With DD-RSH-CAM, we obtain for a vacancy on the oxygen sublattice ($\mathrm{V_{O}}$) in α-MoO$_3$ (4c (0.23, 0.25, 0.03)) (remark: further charges may be stable) a zero phonon line (hole capture at charge +1) of 2.57 eV, a relaxation energy (hole capture at charge +1) of 0.73 eV, a mean phonon energy (hole capture at charge +1) of 99 meV, a lower bound on the Huang Rhys factor (hole capture at charge +1) of 7.4, a classical barrier to nonradiative capture (hole capture at charge +1) of 1.16 eV and an emission peak if radiative (hole capture at charge +1) of 1.84 eV.